Computed values

Calculations on Ag5CuSn2 [Pmm2, orthorhombic] (+4.5% [010]/[100] shear strain) with PBE yield a density of electronic states g(E) within roughly 0.2 eV on either side of the Fermi level of 0.290 states/eV per atom, a strain-induced change in total energy of 3.145 meV per atom and a shear stress of 1.213 GPa.

With r²SCAN, we obtain for Ni3Cu3Sn2 [R3m, rhombohedral] (P = 6 GPa) a density of electronic states g(E) within roughly 0.2 eV on either side of the Fermi level of 0.416 states/eV per atom.

Calculations on ordered Ni3Ge0.5Si0.5 [P4/mmm, tetragonal] with PBE (remark: doubtful) yield a density of electronic states g(E) within roughly 0.2 eV on either side of the Fermi level of 0.470 states/eV per atom.

With SCC-DFTB (tight binding), we obtain for 4H-silver a density of electronic states g(E) within roughly 0.2 eV on either side of the Fermi level of 0.345 states/eV per atom and an average band velocity magnitude at EF of 11.38 10⁵ m/s.

With PBEsol, we obtain for La2RuAlO6 [P4/mmm, tetragonal] (P = 12 GPa) a density of electronic states g(E) within roughly 0.2 eV on either side of the Fermi level of 0.272 states/eV per atom.

Calculations on Cd4Rh2HgSi [R3m] with PBE yield a density of electronic states g(E) within roughly 0.2 eV on either side of the Fermi level of 0.377 states/eV per atom.

With vdW-DF-C09, we obtain for Co2PtNiSi4 [Pm, monoclinic] ((010) biaxial strain, ε = -1%) a density of electronic states g(E) within roughly 0.2 eV on either side of the Fermi level of 0.279 states/eV per atom, a strain-induced change in total energy of 0.982 meV per atom and an average in-plane stress (tensile positive) of -1.835 GPa.

With PBEsol, we obtain for PtCoSi2 [Pmn21] a density of electronic states g(E) within roughly 0.2 eV on either side of the Fermi level of 0.202 states/eV per atom.